First-principles data

RPBE ΔSCF on r²SCAN+rVV10 geometries predicts that a Cl atom (bonded to Al) of intact adsorbed AlMeCl2 on bare Ir(111) surface (coverage 0.98 per nm²) (remark: its lab check passed, but had no case like this) has a core-level Cl 2p3/2 binding energy (from the Fermi level, calibrated to one measured line) of 198.35 eV. HSE06 ΔSCF on r²SCAN+rVV10 geometries predicts that a Cl atom (bonded to Si, and to Zn of the surface; accepting an H bond from O) of intact adsorbed SiCl4 on a-InGaZnO₄ (6.9 OH/nm²) (coverage 0.86 per nm²) (remark: its lab check passed, but had no case like this; one small patch, and a learned potential made the glass; the surface is metastable, as it has a lower form; at best metastable, as a reacted form is lower) has a core-level Cl 2p3/2 binding energy (from the vacuum level of the adsorbate-free surface, calibrated to one measured line) of 203.57 eV. r²SCAN ΔSCF on r²SCAN+rVV10 geometries gives a Cl atom (bonded to Hf; one of 4 alike) of intact adsorbed HfCl4 on Si(100)-(2×1) with the dangling bond of every dimer atom saturated by one F (coverage 0.85 per nm²) (remark: its lab check passed, but had no case like this; at best metastable, as a reacted form is lower) a core-level Cl 2p3/2 binding energy (from the vacuum level of the adsorbate-free surface, calibrated to one measured line) of 205.00 eV. r²SCAN ΔSCF on r²SCAN+rVV10 geometries predicts that a Cl atom (bonded to Mo; accepting an H bond from O) of intact adsorbed MoOCl4 on a-HfO₂ (6.7 OH/nm²) (coverage 0.84 per nm²) (remark: its lab check passed, but had no case like this; one small patch, and a learned potential made the glass; at best metastable, as a reacted form is lower; a bond of the surface opens) has a core-level Cl 2p3/2 binding energy (from the vacuum level of the adsorbate-free surface, calibrated to one measured line) of 202.68 eV.